Calculated properties

formula; symmetry; system; theory; result
cobalt iodide (CoI2); -; ultrathin sheet, in the unit cell of CdI2; DFT-LDA; magnetic moment 0.35 μB per atom
TaCu5; P-62m; +3% uniaxial strain along [0001]; r2SCAN meta-GGA; mean transverse strain -0.582 %
BaPdSb2; Cmcm; -; HISS; theoretical band gap 0.00 eV
cubic gold zinc arsenide (AuZnAs); P-43m; -; DFT (PBEsol); volume 19.0 Å³ per atom